At the PBEsol level, Ni_Pt in CoGe4Pt (R-3m) (site fraction 1/4) shows a density of states within about 0.4 eV of the Fermi energy of 0.344 states/eV per atom.

According to LDA, P_Ge in rutile germanium oxide (site fraction 1/16) has a substitution energy E_sub of 1.41 eV.

According to r2SCAN, Co4Ga3V (I4/mmm) has a bulk elastic modulus of 196 GPa.

According to N12, the Mo4Ta3(10-11) surface (R-3m) (11.4 Å slab) has an electron work function of 3.54 eV.

At the PBEsol level, a neutral Al vacancy (site 3 of 4) in GaAl4N5 (Cm) (50-atom cell, from the pure elements) shows a formation enthalpy of 9.45 eV.

According to r2SCAN, AgAu5Ti4 (Cmmm) (remark: doubtful: the cell and its end members may not have kept one structure) has a ΔH_mix relative to Ti2Au3 (I4/mmm) and Ti2Ag3 (I4/mmm) of 18.38 meV per atom.

At the HSE06 level, the MgPt2Ti2(101) surface (P4/mbm) (9.6 Å slab) (remark: doubtful: the cells may differ in a second way, such as a distortion that only some of them made, so their differences needn't come from the stated change) shows a density of states within about 0.2 eV of the Fermi energy of 0.602 states/eV per atom.

According to PET-OMat-S (machine-learned potential), Si substituting for Ti in Ti2Ag (I4/mmm) (1 in 18) has a substitution energy E_sub of -0.53 eV.